Relaxed structures from a DFT study of the reaction O-H* + Ti(NMe2)4 → O-Ti(NMe2)3* + HNMe2 (first ligand exchange) on GaN(0001), with OH on three in four of the top Ga atoms and H2O on the rest

They can include metastable forms and reference structures, such as a clean host or a free molecule. Learned potentials proposed many of the starting structures, and made any amorphous part.

A slab (C8Ga48H48N52O12Ti), relaxed in r2SCAN+rVV10 with the first 57 atoms held:
169
Lattice="11.0056 0 0 -5.5028 9.5311 0 0 0 32.5" pbc="T T F"
H 1.828 0.011 6
H -0.904 1.588 6.001
H 1.827 3.166 6.001
H 7.331 3.188 6
H 4.599 4.765 6.001
H 7.33 6.343 6
H 1.828 6.365 6.001
H -0.904 7.942 6.001
H 1.828 9.52 6.001
N 7.339 0.003 7.021
N 4.586 1.588 6.954
N 10.085 1.588 7.021
N 1.836 3.18 7.021
N 7.339 3.174 7.02
N -0.917 4.766 6.954
N 4.582 4.765 7.021
N -3.667 6.357 7.02
N 1.836 6.351 7.021
N -0.921 7.942 7.021
N 4.586 7.943 6.954
N -3.667 9.528 7.02
Ga 3.708 0.068 7.604
Ga 0.917 1.588 7.64
Ga 6.341 1.589 7.604
Ga 3.708 3.109 7.604
Ga -1.795 3.245 7.604
Ga 0.839 4.766 7.604
Ga 6.42 4.765 7.64
Ga -1.795 6.286 7.604
Ga 3.708 6.422 7.604
Ga 0.917 7.943 7.641
Ga 6.342 7.943 7.604
Ga 3.708 9.463 7.604
N 3.668 0 9.56
N 9.171 0 9.56
N 0.917 1.589 9.56
N 6.42 1.589 9.56
N -1.834 3.177 9.56
N 3.668 3.177 9.56
N 0.917 4.766 9.56
N 6.42 4.766 9.56
N -1.834 6.354 9.56
N 3.668 6.354 9.56
N -4.586 7.943 9.56
N 0.917 7.943 9.56
Ga 1.834 0 10.198
Ga 7.337 0 10.198
Ga -0.917 1.589 10.198
Ga 4.586 1.589 10.198
Ga 1.834 3.177 10.198
Ga 7.337 3.177 10.198
Ga -0.917 4.766 10.198
Ga 4.586 4.766 10.198
Ga -3.669 6.354 10.198
Ga 1.834 6.354 10.198
Ga -0.917 7.943 10.198
Ga 4.586 7.943 10.198
N -0.912 1.602 12.132
N 1.839 3.174 12.142
N 7.336 3.161 12.146
N -0.915 4.77 12.141
N 4.583 4.773 12.138
N 7.337 6.338 12.136
N 1.826 6.358 12.14
N -0.915 7.943 12.14
N 4.584 7.952 12.136
N -3.667 9.525 12.13
N 7.328 -0.001 12.152
N 4.596 1.594 12.157
Ga 3.67 0.001 12.785
Ga 9.17 0.02 12.771
Ga 0.921 1.578 12.775
Ga 6.423 1.582 12.839
Ga -1.833 3.188 12.795
Ga 3.675 3.184 12.791
Ga 6.418 4.746 12.781
Ga 0.917 4.765 12.788
Ga -1.832 6.355 12.788
Ga 3.66 6.366 12.775
Ga 0.911 7.941 12.813
Ga 6.424 7.932 12.762
N 3.662 0.004 14.714
N 9.187 0.039 14.703
N 0.935 1.566 14.705
N -1.832 3.198 14.732
N 3.676 3.204 14.748
N 6.412 4.728 14.711
N 0.923 4.754 14.736
N -1.844 6.354 14.733
N 3.658 6.393 14.715
N 6.426 7.915 14.706
N 6.425 1.569 14.833
N 0.9 7.931 14.758
Ga 1.834 3.164 15.299
Ga 7.33 6.323 15.296
Ga 4.592 7.973 15.275
Ga -0.894 1.621 15.355
Ga 4.558 1.588 15.395
Ga 7.354 3.171 15.423
Ga -0.909 4.774 15.399
Ga 4.585 4.805 15.354
Ga 1.834 6.346 15.398
Ga -0.942 7.953 15.392
Ga -3.66 9.513 15.364
Ga 1.865 9.489 15.413
O 4.176 1.672 17.198
O -0.598 1.79 17.165
O 1.873 2.883 17.217
O 7.691 3.455 17.228
O -0.733 5.076 17.202
O 4.741 5.124 17.166
O 7.084 6.044 17.201
O 1.996 6.285 17.222
O -1.165 8.145 17.204
O 4.744 8.256 17.184
O 2.275 9.243 17.197
O -3.901 9.347 17.191
H 6.073 5.827 17.328
H 2.7 2.315 17.398
H 1.035 2.389 17.446
H 7.455 5.126 17.387
H 3.925 8.781 17.424
H 5.615 8.757 17.371
H 3.924 5.538 17.497
H 1.836 8.445 17.533
H -3.162 8.821 17.54
H 4.291 0.801 17.607
H 9.633 2.168 17.602
H 1.258 5.768 17.582
H -1 7.293 17.634
H -1.324 4.505 17.706
H 7.135 3.051 17.93
H 6.188 0.557 18.921
H 8.499 1.24 19.076
H 4.295 3.681 19.059
H -2.409 6.26 19.232
H 6.388 7.378 19.295
H 3.005 4.676 19.745
C 6.006 1.136 19.835
H 4.955 1.427 19.855
C 8.264 1.895 19.925
N 6.87 2.308 19.889
H 8.934 2.759 19.889
C 3.637 3.793 19.928
H 2.975 2.913 19.952
C -2.682 5.836 20.209
H 5.073 6.628 20.22
C 6.145 6.835 20.217
H -2.12 4.905 20.343
N 6.9 5.605 20.317
H 6.188 0.458 20.686
H 8.5 1.33 20.841
Ti 6.275 3.89 20.893
H -2.329 6.54 20.979
H 6.367 7.509 21.059
N 4.4 3.916 21.151
C 3.577 4.012 22.33
H 2.921 4.894 22.289
H 2.926 3.131 22.438
H 6.617 1.668 22.627
N 7.011 3.732 22.644
H 7.499 5.736 22.988
H 4.201 4.091 23.22
C 7.027 2.436 23.287
C 7.543 4.77 23.493
H 8.047 2.133 23.563
H -2.417 4.571 23.771
H 6.427 2.439 24.21
H 6.972 4.849 24.43

A slab (C8Ga48H48N52O12Ti), relaxed in r2SCAN+rVV10 with the first 57 atoms held:
169
Lattice="11.0056 0 0 -5.5028 9.5311 0 0 0 32.5" pbc="T T F"
H 1.828 0.011 6
H -0.904 1.588 6.001
H 1.827 3.166 6.001
H 7.331 3.188 6
H 4.599 4.765 6.001
H 7.33 6.343 6
H 1.828 6.365 6.001
H -0.904 7.942 6.001
H 1.828 9.52 6.001
N 7.339 0.003 7.021
N 4.586 1.588 6.954
N 10.085 1.588 7.021
N 1.836 3.18 7.021
N 7.339 3.174 7.02
N -0.917 4.766 6.954
N 4.582 4.765 7.021
N -3.667 6.357 7.02
N 1.836 6.351 7.021
N -0.921 7.942 7.021
N 4.586 7.943 6.954
N -3.667 9.528 7.02
Ga 3.708 0.068 7.604
Ga 0.917 1.588 7.64
Ga 6.341 1.589 7.604
Ga 3.708 3.109 7.604
Ga -1.795 3.245 7.604
Ga 0.839 4.766 7.604
Ga 6.42 4.765 7.64
Ga -1.795 6.286 7.604
Ga 3.708 6.422 7.604
Ga 0.917 7.943 7.641
Ga 6.342 7.943 7.604
Ga 3.708 9.463 7.604
N 3.668 0 9.56
N 9.171 0 9.56
N 0.917 1.589 9.56
N 6.42 1.589 9.56
N -1.834 3.177 9.56
N 3.668 3.177 9.56
N 0.917 4.766 9.56
N 6.42 4.766 9.56
N -1.834 6.354 9.56
N 3.668 6.354 9.56
N -4.586 7.943 9.56
N 0.917 7.943 9.56
Ga 1.834 0 10.198
Ga 7.337 0 10.198
Ga -0.917 1.589 10.198
Ga 4.586 1.589 10.198
Ga 1.834 3.177 10.198
Ga 7.337 3.177 10.198
Ga -0.917 4.766 10.198
Ga 4.586 4.766 10.198
Ga -3.669 6.354 10.198
Ga 1.834 6.354 10.198
Ga -0.917 7.943 10.198
Ga 4.586 7.943 10.198
N -0.913 1.602 12.133
N 1.836 3.172 12.141
N 7.336 3.162 12.145
N -0.918 4.773 12.141
N 4.587 4.77 12.141
N 7.339 6.339 12.133
N 1.827 6.358 12.14
N -0.912 7.939 12.145
N 4.584 7.956 12.135
N -3.667 9.525 12.128
N 4.591 1.589 12.155
N 1.824 9.53 12.153
Ga 9.169 0.022 12.773
Ga 0.919 1.575 12.776
Ga 6.42 1.585 12.832
Ga -1.833 3.19 12.797
Ga 3.672 3.178 12.781
Ga 0.913 4.765 12.783
Ga 6.428 4.751 12.786
Ga -1.838 6.355 12.805
Ga 3.664 6.368 12.762
Ga -4.579 7.931 12.764
Ga 0.913 7.94 12.818
Ga -1.836 9.526 12.788
N 9.181 0.043 14.709
N 0.931 1.566 14.706
N -1.834 3.202 14.732
N 3.673 3.198 14.745
N 6.419 4.731 14.718
N 0.921 4.756 14.726
N -1.854 6.355 14.749
N 3.673 6.388 14.705
N 6.423 7.92 14.695
N -1.847 9.524 14.718
N 6.412 1.572 14.815
N 0.915 7.925 14.773
Ga 1.826 3.166 15.293
Ga 4.596 4.792 15.281
Ga 4.599 7.979 15.261
Ga -0.901 1.629 15.364
Ga 4.553 1.575 15.387
Ga 7.352 3.167 15.429
Ga -0.915 4.778 15.406
Ga 1.846 6.336 15.384
Ga 7.315 6.338 15.382
Ga -0.939 7.943 15.399
Ga -3.672 9.507 15.371
Ga 1.86 9.506 15.408
O 4.155 1.615 17.191
O -0.547 1.818 17.157
O 1.875 2.873 17.205
O 7.646 3.413 17.225
O -0.653 5.086 17.197
O 4.547 5.078 17.192
O 2.168 6.11 17.189
O 6.954 6.224 17.194
O -1.038 8.163 17.218
O 4.678 8.218 17.182
O -3.956 9.335 17.196
O 2.28 9.394 17.202
H 2.691 2.291 17.383
H 1.018 2.385 17.415
H 3.659 5.535 17.395
H 5.347 5.652 17.402
H 5.552 8.715 17.372
H 3.864 8.752 17.422
H 4.182 0.712 17.546
H 7.324 5.369 17.482
H 1.419 5.64 17.589
H -0.97 7.294 17.642
H -3.317 8.698 17.551
H 9.707 2.083 17.706
H -1.163 4.472 17.737
H 1.604 8.926 17.708
H 7.189 2.861 17.881
H 5.799 0.737 18.976
H 4.932 3.111 18.967
H -2.651 4.736 19.242
H -0.207 0.561 19.277
H 0.757 2.761 19.558
C 5.44 3.263 19.925
H 9.205 0.192 19.952
C 6.188 0.98 19.973
H 5.761 4.305 19.985
H -1.62 5.957 20.008
H -3.386 6.155 19.988
C 10.138 0.733 20.136
N 6.579 2.372 20.072
C -2.577 5.419 20.1
H 7.038 0.32 20.167
N -1.116 2.149 20.328
C 0.125 2.887 20.447
H -0.069 3.954 20.578
H 5.4 0.732 20.703
H 4.694 3.094 20.72
H 10.621 0.284 21.018
Ti 8.21 2.811 21.016
H 0.721 2.544 21.309
N -2.674 4.675 21.335
C -2.624 5.5 22.513
H -3.444 6.233 22.527
H -1.683 6.069 22.568
N 8.047 2.014 22.74
H 5.957 2.2 22.766
H -0.91 1.685 23.034
C 6.771 1.842 23.4
H -2.702 4.88 23.406
H 6.579 0.786 23.639
C 9.146 1.543 23.552
H 9.042 0.473 23.79
H 6.732 2.401 24.347
H 9.197 2.082 24.509

A slab (C8Ga48H48N52O12Ti), relaxed in r2SCAN+rVV10 with the first 57 atoms held:
169
Lattice="11.0056 0 0 -5.5028 9.5311 0 0 0 32.5" pbc="T T F"
H 1.828 0.011 6
H -0.904 1.588 6.001
H 1.827 3.166 6.001
H 7.331 3.188 6
H 4.599 4.765 6.001
H 7.33 6.343 6
H 1.828 6.365 6.001
H -0.904 7.942 6.001
H 1.828 9.52 6.001
N 7.339 0.003 7.021
N 4.586 1.588 6.954
N 10.085 1.588 7.021
N 1.836 3.18 7.021
N 7.339 3.174 7.02
N -0.917 4.766 6.954
N 4.582 4.765 7.021
N -3.667 6.357 7.02
N 1.836 6.351 7.021
N -0.921 7.942 7.021
N 4.586 7.943 6.954
N -3.667 9.528 7.02
Ga 3.708 0.068 7.604
Ga 0.917 1.588 7.64
Ga 6.341 1.589 7.604
Ga 3.708 3.109 7.604
Ga -1.795 3.245 7.604
Ga 0.839 4.766 7.604
Ga 6.42 4.765 7.64
Ga -1.795 6.286 7.604
Ga 3.708 6.422 7.604
Ga 0.917 7.943 7.641
Ga 6.342 7.943 7.604
Ga 3.708 9.463 7.604
N 3.668 0 9.56
N 9.171 0 9.56
N 0.917 1.589 9.56
N 6.42 1.589 9.56
N -1.834 3.177 9.56
N 3.668 3.177 9.56
N 0.917 4.766 9.56
N 6.42 4.766 9.56
N -1.834 6.354 9.56
N 3.668 6.354 9.56
N -4.586 7.943 9.56
N 0.917 7.943 9.56
Ga 1.834 0 10.198
Ga 7.337 0 10.198
Ga -0.917 1.589 10.198
Ga 4.586 1.589 10.198
Ga 1.834 3.177 10.198
Ga 7.337 3.177 10.198
Ga -0.917 4.766 10.198
Ga 4.586 4.766 10.198
Ga -3.669 6.354 10.198
Ga 1.834 6.354 10.198
Ga -0.917 7.943 10.198
Ga 4.586 7.943 10.198
N -0.912 1.601 12.13
N 1.836 3.176 12.144
N 7.335 3.164 12.143
N -0.915 4.777 12.139
N 4.589 4.77 12.145
N 7.338 6.34 12.136
N 1.829 6.354 12.144
N -0.912 7.941 12.145
N 4.583 7.954 12.137
N -3.667 9.523 12.13
N 1.824 9.528 12.148
N 4.585 1.591 12.152
Ga 9.167 0.022 12.772
Ga 0.92 1.576 12.774
Ga 6.415 1.581 12.819
Ga -1.83 3.193 12.784
Ga 3.671 3.179 12.786
Ga 0.91 4.765 12.794
Ga 6.43 4.752 12.79
Ga -1.836 6.358 12.803
Ga 3.665 6.367 12.769
Ga 0.917 7.938 12.814
Ga 6.425 7.931 12.769
Ga -1.837 9.527 12.79
N 9.177 0.044 14.708
N 0.934 1.567 14.702
N -1.828 3.207 14.71
N 6.427 4.731 14.73
N 0.914 4.755 14.747
N -1.848 6.361 14.747
N 3.677 6.385 14.716
N 6.421 7.915 14.703
N -1.848 9.525 14.724
N 6.404 1.566 14.786
N 3.672 3.2 14.753
N 0.923 7.922 14.764
Ga -0.899 1.633 15.35
Ga 1.825 3.162 15.303
Ga 4.601 4.79 15.293
Ga 4.595 7.983 15.269
Ga 4.556 1.577 15.392
Ga 7.359 3.151 15.397
Ga -0.927 4.776 15.417
Ga 1.847 6.335 15.394
Ga 7.33 6.334 15.384
Ga -0.929 7.947 15.393
Ga -3.675 9.507 15.369
Ga 1.851 9.511 15.399
O -0.612 1.855 17.15
O 4.192 1.634 17.203
O 1.887 2.863 17.219
O 7.655 3.167 17.204
O -0.793 5.1 17.221
O 4.611 5.076 17.208
O 2.182 6.121 17.197
O 6.932 6.313 17.189
O -0.965 8.165 17.213
O 4.635 8.269 17.192
O -3.993 9.398 17.192
O 2.192 9.423 17.213
H 2.712 2.291 17.398
H 1.045 2.371 17.443
H 3.749 5.545 17.434
H 5.435 5.638 17.396
H 3.812 8.791 17.423
H 5.492 8.79 17.378
H 4.249 0.738 17.571
H 9.601 2.239 17.556
H 1.442 5.665 17.623
H -0.925 7.292 17.631
H -3.408 8.725 17.568
H 7.208 2.44 17.652
H 7.479 5.722 17.73
H 1.522 8.89 17.661
H -1.286 4.469 17.76
H 6.067 3.464 19.101
H -2.578 7.457 19.17
H 10.027 1.179 19.422
H 0.308 3.347 19.411
H 6.037 7.005 19.399
H 5.728 1.779 19.534
C 5.678 2.819 19.895
H 4.612 3.068 20.011
H -1.408 6.4 19.964
H 8.389 1.186 20.104
C -2.401 6.846 20.066
C 9.406 1.559 20.243
N 7.588 5.829 20.223
N -1.591 3.009 20.296
C -0.243 3.536 20.343
C 6.264 6.42 20.3
H 5.501 5.646 20.409
H -0.25 4.618 20.505
H -2.375 7.535 20.926
Ti 7.968 4.087 20.983
N 6.414 3.005 21.126
H 9.805 1.12 21.173
H 0.338 3.085 21.164
H 6.175 7.104 21.16
H 5.875 1.174 22.022
C 5.868 2.255 22.229
H 4.824 2.538 22.43
N -2.501 4.438 22.782
H -3.529 6.26 22.933
H -1.387 2.671 22.982
H 6.451 2.434 23.133
C -2.902 5.603 23.537
C -1.672 3.549 23.564
H -0.752 4.047 23.905
H -2.031 6.183 23.878
H 7.533 5.321 24.434
H 8.805 3.2 24.465

A slab (C6Ga48H41N51O12Ti), relaxed in r2SCAN+rVV10 with the first 57 atoms held:
159
Lattice="11.0056 0 0 -5.5028 9.5311 0 0 0 32.5" pbc="T T F"
H 1.828 0.011 6
H -0.904 1.588 6.001
H 1.827 3.166 6.001
H 7.331 3.188 6
H 4.599 4.765 6.001
H 7.33 6.343 6
H 1.828 6.365 6.001
H -0.904 7.942 6.001
H 1.828 9.52 6.001
N 7.339 0.003 7.021
N 4.586 1.588 6.954
N 10.085 1.588 7.021
N 1.836 3.18 7.021
N 7.339 3.174 7.02
N -0.917 4.766 6.954
N 4.582 4.765 7.021
N -3.667 6.357 7.02
N 1.836 6.351 7.021
N -0.921 7.942 7.021
N 4.586 7.943 6.954
N -3.667 9.528 7.02
Ga 3.708 0.068 7.604
Ga 0.917 1.588 7.64
Ga 6.341 1.589 7.604
Ga 3.708 3.109 7.604
Ga -1.795 3.245 7.604
Ga 0.839 4.766 7.604
Ga 6.42 4.765 7.64
Ga -1.795 6.286 7.604
Ga 3.708 6.422 7.604
Ga 0.917 7.943 7.641
Ga 6.342 7.943 7.604
Ga 3.708 9.463 7.604
N 3.668 0 9.56
N 9.171 0 9.56
N 0.917 1.589 9.56
N 6.42 1.589 9.56
N -1.834 3.177 9.56
N 3.668 3.177 9.56
N 0.917 4.766 9.56
N 6.42 4.766 9.56
N -1.834 6.354 9.56
N 3.668 6.354 9.56
N -4.586 7.943 9.56
N 0.917 7.943 9.56
Ga 1.834 0 10.198
Ga 7.337 0 10.198
Ga -0.917 1.589 10.198
Ga 4.586 1.589 10.198
Ga 1.834 3.177 10.198
Ga 7.337 3.177 10.198
Ga -0.917 4.766 10.198
Ga 4.586 4.766 10.198
Ga -3.669 6.354 10.198
Ga 1.834 6.354 10.198
Ga -0.917 7.943 10.198
Ga 4.586 7.943 10.198
N -0.922 1.596 12.135
N 4.586 1.584 12.144
N 1.837 3.168 12.128
N 7.336 3.184 12.149
N -0.917 4.777 12.143
N 4.603 4.764 12.142
N 1.835 6.352 12.136
N -0.922 7.942 12.148
N 4.582 7.951 12.136
N -3.668 9.525 12.139
N 1.828 9.527 12.136
N 7.333 6.346 12.155
Ga 3.666 0 12.801
Ga 9.163 0.006 12.784
Ga 0.914 1.581 12.764
Ga 6.422 1.588 12.79
Ga -1.832 3.192 12.79
Ga 3.672 3.179 12.774
Ga 0.921 4.753 12.767
Ga 6.427 4.763 12.836
Ga -1.84 6.357 12.816
Ga 3.679 6.355 12.768
Ga 0.913 7.94 12.784
Ga 6.411 7.939 12.792
N 9.155 0.026 14.722
N 0.91 1.58 14.695
N 6.421 1.582 14.729
N -1.816 3.205 14.731
N 3.666 3.182 14.707
N 0.943 4.738 14.706
N 3.684 6.358 14.701
N 0.917 7.923 14.723
N 6.399 7.946 14.729
N 3.657 0.003 14.761
N 6.428 4.755 14.813
N -1.842 6.355 14.774
Ga 1.807 0.004 15.348
Ga -0.913 1.597 15.321
Ga 4.591 1.605 15.341
Ga 1.839 3.143 15.33
Ga 1.858 6.343 15.266
Ga 7.364 3.148 15.408
Ga -0.891 4.776 15.384
Ga 4.568 4.773 15.381
Ga -3.679 6.373 15.431
Ga -0.915 7.94 15.399
Ga 4.569 7.962 15.378
Ga 1.826 9.522 15.385
O 1.526 0.036 17.214
O -0.804 1.773 17.187
O 4.513 1.916 17.173
O 1.947 2.742 17.197
O 7.686 2.895 17.208
O 4.282 4.854 17.208
O -0.495 4.968 17.187
O 1.903 6.055 17.188
O -3.704 6.718 17.243
O 4.285 7.961 17.183
O -0.751 8.086 17.218
O 1.802 9.392 17.218
H 2.897 2.475 17.34
H 3.389 8.33 17.33
H 9.322 2.158 17.428
H 1.057 5.533 17.372
H 2.744 5.539 17.4
H -3.974 8.617 17.471
H 1.046 8.827 17.465
H 7.062 2.24 17.55
H 4.463 3.982 17.588
H 4.701 1.114 17.676
H -0.519 4.128 17.667
H 6.579 6.239 17.669
H -1.149 7.322 17.657
H 4.921 8.953 18.372
Ti 0.852 1.596 18.505
H -2.097 9.455 18.598
H 8.706 0.708 19.197
N 5.145 9.428 19.274
H 9.04 2.763 19.469
N 0.123 3.086 19.499
H 0.723 5.104 19.498
C 3.371 0.328 19.606
H 2.057 3.935 19.591
H -1.484 4.447 19.622
H -4.212 8.14 19.566
H 4.314 0.858 19.812
N 2.236 1.211 19.803
C 9.341 0.165 19.894
C -1.226 3.422 19.917
C 1.038 4.141 19.918
C 5.87 8.424 20.067
H 3.334 8.751 20.128
H 5.253 7.526 20.186
H -2.167 9.012 20.308
H 9.467 0.735 20.816
H -1.323 3.359 21.011
H 1.04 4.253 21.01
H -4.894 8.823 21.052
C 2.199 1.605 21.2
H 1.266 2.105 21.446
H 3.036 2.274 21.449
H 2.299 0.723 21.848

A slab (C6Ga48H41N51O12Ti), relaxed in r2SCAN+rVV10 with the first 57 atoms held:
159
Lattice="11.0056 0 0 -5.5028 9.5311 0 0 0 32.5" pbc="T T F"
H 1.828 0.011 6
H -0.904 1.588 6.001
H 1.827 3.166 6.001
H 7.331 3.188 6
H 4.599 4.765 6.001
H 7.33 6.343 6
H 1.828 6.365 6.001
H -0.904 7.942 6.001
H 1.828 9.52 6.001
N 7.339 0.003 7.021
N 4.586 1.588 6.954
N 10.085 1.588 7.021
N 1.836 3.18 7.021
N 7.339 3.174 7.02
N -0.917 4.766 6.954
N 4.582 4.765 7.021
N -3.667 6.357 7.02
N 1.836 6.351 7.021
N -0.921 7.942 7.021
N 4.586 7.943 6.954
N -3.667 9.528 7.02
Ga 3.708 0.068 7.604
Ga 0.917 1.588 7.64
Ga 6.341 1.589 7.604
Ga 3.708 3.109 7.604
Ga -1.795 3.245 7.604
Ga 0.839 4.766 7.604
Ga 6.42 4.765 7.64
Ga -1.795 6.286 7.604
Ga 3.708 6.422 7.604
Ga 0.917 7.943 7.641
Ga 6.342 7.943 7.604
Ga 3.708 9.463 7.604
N 3.668 0 9.56
N 9.171 0 9.56
N 0.917 1.589 9.56
N 6.42 1.589 9.56
N -1.834 3.177 9.56
N 3.668 3.177 9.56
N 0.917 4.766 9.56
N 6.42 4.766 9.56
N -1.834 6.354 9.56
N 3.668 6.354 9.56
N -4.586 7.943 9.56
N 0.917 7.943 9.56
Ga 1.834 0 10.198
Ga 7.337 0 10.198
Ga -0.917 1.589 10.198
Ga 4.586 1.589 10.198
Ga 1.834 3.177 10.198
Ga 7.337 3.177 10.198
Ga -0.917 4.766 10.198
Ga 4.586 4.766 10.198
Ga -3.669 6.354 10.198
Ga 1.834 6.354 10.198
Ga -0.917 7.943 10.198
Ga 4.586 7.943 10.198
N -0.91 1.592 12.134
N 1.834 3.179 12.148
N 7.338 3.172 12.141
N -0.916 4.772 12.144
N 4.597 4.764 12.145
N 1.826 6.339 12.139
N 7.327 6.348 12.138
N -0.91 7.951 12.136
N 4.577 7.954 12.135
N -3.665 9.527 12.14
N 1.832 9.527 12.138
N 4.583 1.592 12.152
Ga 3.672 -0.001 12.799
Ga 9.166 0.013 12.791
Ga 0.922 1.584 12.779
Ga 6.422 1.582 12.797
Ga -1.83 3.18 12.781
Ga 3.668 3.182 12.794
Ga 0.908 4.757 12.816
Ga 6.433 4.755 12.8
Ga -1.84 6.368 12.772
Ga 3.665 6.361 12.764
Ga 0.925 7.933 12.792
Ga 6.409 7.94 12.78
N 9.168 0.038 14.734
N 0.934 1.578 14.713
N 6.422 1.573 14.74
N -1.823 3.178 14.713
N -1.856 6.384 14.697
N 3.672 6.363 14.689
N 0.936 7.912 14.72
N 6.398 7.941 14.717
N 3.67 0 14.756
N 3.669 3.2 14.758
N 0.893 4.737 14.793
N 6.444 4.74 14.763
Ga -0.89 1.605 15.347
Ga 4.601 4.793 15.289
Ga -3.678 9.519 15.342
Ga 4.596 1.593 15.37
Ga 1.83 3.149 15.39
Ga 7.369 3.135 15.395
Ga -0.973 4.788 15.363
Ga 1.853 6.335 15.378
Ga -3.671 6.371 15.363
Ga -0.9 7.932 15.37
Ga 4.568 7.966 15.359
Ga 1.835 9.509 15.398
O -0.629 1.825 17.204
O 4.522 1.786 17.202
O 2.014 2.718 17.241
O 7.701 2.991 17.209
O -1.307 5.068 17.155
O 4.624 5.072 17.226
O 2.201 6.052 17.177
O 7.052 6.531 17.198
O -0.728 7.947 17.193
O 4.379 7.96 17.179
O 1.875 9.329 17.22
O -3.919 9.45 17.206
H 2.982 2.487 17.378
H 3.747 5.541 17.417
H 5.372 5.689 17.435
H 3.455 8.24 17.352
H -4.008 8.5 17.425
H -1.799 4.317 17.521
H -0.944 7.066 17.534
H 1.111 8.782 17.474
H 4.525 0.92 17.631
H 9.514 2.116 17.553
H 7.002 2.483 17.641
H -3.232 6.046 17.625
H 1.462 5.675 17.664
H 4.986 8.965 18.379
Ti 1.047 1.488 18.543
H 0.25 4.304 18.513
H -2.416 8.687 18.866
H 8.96 1.072 19.273
N 5.211 9.416 19.292
H 4.47 0.063 19.455
N 2.628 1.092 19.586
C 0.205 4.119 19.582
H -4.346 7.915 19.598
C -2.102 9.398 19.624
H 3.222 8.949 19.836
C 9.409 0.273 19.857
N 0.45 2.727 19.874
H -0.794 4.435 19.919
H 4.321 2.254 20.007
H 0.94 4.762 20.095
C 5.8 8.344 20.108
H 5.067 7.545 20.271
C 3.308 2.088 20.398
H 2.784 3.04 20.38
H -2.173 8.926 20.616
H 9.53 0.602 20.888
H -4.885 8.734 21.075
C 0.345 2.472 21.291
H 3.411 1.754 21.442
H 0.63 1.447 21.526
H -0.678 2.645 21.652
H 1.001 3.146 21.861
